## 2H-lanthanum dibromide, 2D slab, 4 monolayers
DFT (PBEsol) results
density of states within about 0.2 eV of the Fermi energy: 1.456 states/eV per atom

## TiNbO4 (space group I-4m2, tetragonal), (100) face, film 3.9 angstroms in thickness
DFT (PBEsol) results
density of states within about 0.2 eV of the Fermi energy: 0.380 states/eV per atom

## AlCuCoW (space group P4mm, tetragonal), (110) face, film 5.9 angstroms in thickness
r2SCAN+rVV10 results
density of states within about 0.2 eV of the Fermi energy: 0.607 states/eV per atom
near-EF spin polarization: -25.53 %
maximum site-projected spin moment: 1.430 μB

## CoRh (space group P63/mmc, hexagonal), (10-10) face, film 6.9 angstroms in thickness
DFT (PBE) results
density of states within about 0.2 eV of the Fermi energy: 1.405 states/eV per atom
near-EF spin polarization: -23.40 %
maximum site-projected spin moment: 1.921 μB

## CoRu (space group P-3m1, trigonal), (10-10) face, film 6.9 angstroms in thickness
DFT (PBE) results
density of states within about 0.2 eV of the Fermi energy: 1.338 states/eV per atom
near-EF spin polarization: -26.54 %
maximum site-projected spin moment: 1.766 μB

## tetragonal Ni2BaAs2, (101) face, film 11.6 angstroms in thickness
r2SCAN meta-GGA results
density of states within about 0.2 eV of the Fermi energy: 0.625 states/eV per atom

## TaPO (space group P21/c), (010) surface, 11.4 Å film
DFT (PBE) results
density of states within about 0.2 eV of the Fermi energy: 0.301 states/eV per atom

## NaCl-type yttrium antimonide, (001) face, film 15.3 angstroms in thickness
DFT (PBEsol) results
density of states within about 0.2 eV of the Fermi energy: 0.129 states/eV per atom

## AlCoRhTi (space group P4mm, tetragonal)
optB88-vdW results
density of states within about 0.2 eV of the Fermi energy: 0.643 states/eV per atom
⟨vF⟩: 2.610 10⁵ m/s

## WTaS2Se2 (space group Pm, monoclinic), 2D slab, 1L
PBE+D3(BJ) results
density of states within about 0.2 eV of the Fermi energy: 0.501 states/eV per atom

## Co2HfSi2 (space group I4/mmm), (100) surface, 7.4 Å film
DFT (PBE) results
density of states within about 0.2 eV of the Fermi energy: 0.944 states/eV per atom

## Li2AgCd, (100) film, about 11 Å thick ({110} on the underlying cubic axes), with Cu for the outermost Ag
DFT (PBE) results
remark: doubtful
density of states within about 0.2 eV of the Fermi energy: 0.403 states/eV per atom

## CoVP2 (space group P63/mmc), (11-20) surface, 6.6 Å film
DFT (PBE) results
remark: doubtful
density of states within about 0.2 eV of the Fermi energy: 0.634 states/eV per atom

## InSc2 (space group P63/mmc, hexagonal), (11-20) face, film 7.6 angstroms in thickness
DFT (PBE) results
density of states within about 0.2 eV of the Fermi energy: 1.421 states/eV per atom

## NiAuLi2O4 (space group I-4m2, tetragonal), (100) face, film 10.8 angstroms in thickness
DFT (PBE) results
density of states within about 0.2 eV of the Fermi energy: 0.344 states/eV per atom

## ordered Hf0.5Zr0.5Al3 (space group I4mm, tetragonal)
DFT (PBE) results
density of states within about 0.2 eV of the Fermi energy: 0.276 states/eV per atom

## BeGePAs (space group R3m, rhombohedral)
DFT-LDA results
density of states within about 0.2 eV of the Fermi energy: 0.093 states/eV per atom

## Au2Pt3Ag (space group C2, monoclinic), (100) face, film 4.6 angstroms in thickness
rev-vdW-DF2 results
remark: doubtful
density of states within about 0.2 eV of the Fermi energy: 0.808 states/eV per atom

## In2Pt, (111)-oriented slab, thickness ≈ 15 Å
DFT (PBE) results
density of states within about 0.2 eV of the Fermi energy: 0.393 states/eV per atom

## ZrNbCN (space group P4/mmm, tetragonal), (110) face, film 6.7 angstroms in thickness
r2SCAN meta-GGA results
density of states within about 0.2 eV of the Fermi energy: 0.414 states/eV per atom

## HfBaO2 (space group R3m, rhombohedral), (11-20) face, film 3.7 angstroms in thickness
DFT (PBE) results
density of states within about 0.2 eV of the Fermi energy: 0.554 states/eV per atom

## PtCo, (110)-oriented slab, thickness ~11 Å, Pd replacing the outermost Pt atoms
DFT (PBEsol) results
density of states within about 0.2 eV of the Fermi energy: 1.307 states/eV per atom
near-EF spin polarization: -72.31 %
maximum site-projected spin moment: 2.012 μB

## ordered Zr0.5Ti0.5Se2 (space group P2/m, monoclinic)
PBE+D2 results
density of states within about 0.2 eV of the Fermi energy: 0.214 states/eV per atom

## WNbS2Se2 (space group Cm, monoclinic)
DFT-LDA results
density of states within about 0.2 eV of the Fermi energy: 0.502 states/eV per atom

## SnCuP2 (space group I-42d, tetragonal)
DFT (PBE) results
density of states within about 0.2 eV of the Fermi energy: 0.520 states/eV per atom

## IrLi (space group P-6m2, hexagonal), (11-20) face, film 6.6 angstroms in thickness
DFT-LDA results
density of states within about 0.2 eV of the Fermi energy: 0.941 states/eV per atom

## Ru (ruthenium metal), (111)-oriented slab, thickness ~11 Å, Ir replacing the outermost Ru atoms
DFT (PBE) results
density of states within about 0.2 eV of the Fermi energy: 1.147 states/eV per atom

## Bi3Sr (space group Pm-3m, cubic), (111) face, film 11.5 angstroms in thickness
vdW-DF-cx results
density of states within about 0.2 eV of the Fermi energy: 0.689 states/eV per atom

## HfCeN2, (110)-oriented slab, thickness ≈ 7 Å, indexed as {100} in the underlying cubic cell, Lu substituted for the outermost Ce
DFT-LDA results
density of states within about 0.2 eV of the Fermi energy: 0.369 states/eV per atom

## TiN (titanium mononitride), (110)-oriented slab, thickness ~9 Å, Ta replacing the outermost Ti atoms
DFT (PBEsol) results
density of states within about 0.2 eV of the Fermi energy: 0.525 states/eV per atom
maximum site-projected spin moment: 0.000 μB

## Cu2CaSi2 (space group I4/mmm, tetragonal), (100) face, film 4.1 angstroms in thickness
DFT (PBE) results
density of states within about 0.2 eV of the Fermi energy: 0.576 states/eV per atom

## ZnPdMg4 (space group C2/m, monoclinic), (100) face, film 10.0 angstroms in thickness
DFT (PBEsol) results
density of states within about 0.2 eV of the Fermi energy: 0.343 states/eV per atom